Al(C2H5)3* → Al(C2H5)2* + C2H5* on Br-precovered, Al-terminated Al3Ti(110) (7.1 Br/nm²), supercell area of 1.4 nm² | harmonic transition-state theory on optB88-vdW//rev-vdW-DF2 (remark: the same calculation in rev-vdW-DF2 missed its lab check on clean surfaces' barriers; the surface itself rearranges; the layer has a lower arrangement that the search missed; the search may have missed a lower arrangement of the layer; may include a further rebuilding of the surface; only an estimate, as no saddle converged; may be too fast, as any rise to the separated fragments isn't counted) | log10(k_1/s⁻¹), forward step, T = 200 °C: -4.9 | log10(k_1/s⁻¹), forward step, T = 300 °C: -2.1 | log10(k_1/s⁻¹), forward step, T = 400 °C: -0.2
a-In-Hf-O (In:Hf = 5:1) containing an H_i defect, number of atoms: 155, sample index: 3, Fermi level: CBM, reference: ½H2 | DD-PBE0 (remark: a learned potential made the glass; not checked against measurements; includes a lasting rearrangement of the glass) | formation energy of a hydroxyl with two nearby trapped electrons at the most stable site in charge state -1: 0.17 eV